Simulation summary

At the CHGNet 0.3.0 (machine-learned potential) level, PdPt5 (space group No. 12) (-1.5% uniaxial strain parallel to [010]) shows an energy relative to the unstrained cell of 1.013 meV/atom and a uniaxial stress, positive in tension of -1.370 GPa. According to DFT (PBEsol), Ca2SnO4 (space group Pbam) (-1.5% biaxial strain in the (001) plane) has an energy relative to the unstrained cell of 4.970 meV/atom and a mean in-plane stress, positive in tension of -3.969 GPa. At the PET-OMAD-S (machine-learned potential) level, HgZn4S2Te3 (space group R3m) (-1% biaxial strain in the (0001) plane) shows an energy relative to the unstrained cell of 1.575 meV/atom and a mean in-plane stress, positive in tension of -0.987 GPa. At the hybrid DFT (HSE06) level, Ti3V3MoCo (space group Fmmm) (remark: doubtful: it includes the strain energy of another functional's geometry) shows an energy relative to the R-3 order of 8.973 meV/atom. At the B3LYP level, HfZr2S3Se3 (space group R3) shows a calculated band gap of 1.78 eV. At the DFT (r2SCAN) level, CrPt12Zn3 (space group P4/mmm) (-1.5% biaxial strain in the (001) plane, other dimensions held) shows a density of states within about 0.4 eV of the Fermi level of 0.762 states/eV per atom, a spin polarisation near the Fermi level of 13.49 %, a largest spin moment on one atom of 2.913 μB, an energy relative to the unstrained cell of 11.16 meV/atom and a mean in-plane stress, positive in tension of -8.521 GPa. At the DFT (r2SCAN) level, TlInF6 (space group No. 148) (at the lattice parameters of TlGaF6) shows a bulk modulus of 69 GPa. At the HSE06+D3 level, C2H2N2O (space group Pnma) (at 2 GPa) shows a change in volume of -11.63 %.